Simulation summary

Formula & Space group & Theory & Energy of formation [eV per atom] \\
\hline
TlNpS2F & P21/m & r²SCAN+rVV10 & -1.93 \\